Computed values

crystal & system & functional & remark & transition-state energy relative to the separately adsorbed reactants [eV] \\
\hline
reaction Ru(cymene)(chd)* + O* → Ru(cyclo[CH2CHCHCHCHCH])(cymene)* + OH* on Ru(0001) precovered with 7.5 O per nm² & 1.59 nm² cell, chd: 1,3-cyclohexadiene, cymene: p-cymene & r²SCAN+rVV10//rev-vdW-DF2 & the same calculation in rev-vdW-DF2 missed its lab check on clean surfaces' barriers; includes a transfer of charge that depends on the cell, and is probably overstated & 0.56 \\
step from cyclo[CCHCHCHCH]* and O* (initial state) to cyclo[CCCHCHCH]* and OH* (final state) on the Rh(100) facet & - & rev-vdW-DF2 & this method missed its lab check & 1.12 \\
Hf(NH)I$_2$* + H* → Hf(NH)I* + HI* on HfN(100) (Hf/N termination) & - & optB88-vdW//rev-vdW-DF2 & the same calculation in rev-vdW-DF2 missed its lab check; a lower minimum lies just before the saddle; the saddle is mainly another motion than the bond's breaking; a reactant or product has no intact minimum & 3.02 \\
the reaction Ir(CH2CHCH2)(CO)3* + O* → Ir(CH2CHCH2)(CO)2* + CO2* on Ir(211) & - & r²SCAN+rVV10//rev-vdW-DF2 & the same calculation in rev-vdW-DF2 missed its lab check & 0.69 \\
step ZrCl$_4$* + AlH$_3$* → AlH$_3$Cl* + ZrCl$_3$* on ZrAl$_3$(110) (D0_23 structure, Al-terminated) & - & optB88-vdW//rev-vdW-DF2 & the same calculation in rev-vdW-DF2 missed its lab check & 1.24 \\
surface step MoF$_6$* + Al* → MoF$_5$* + AlF* on an Mo(110) slab carrying 14.3 preadsorbed Al atoms per nm² & 1.12 nm² cell & r²SCAN+rVV10//rev-vdW-DF2 & the same calculation in rev-vdW-DF2 missed its lab check on clean surfaces' barriers; an adsorbed state may be short-lived; the path may rise further; only an estimate, as no saddle converged & 0.46 \\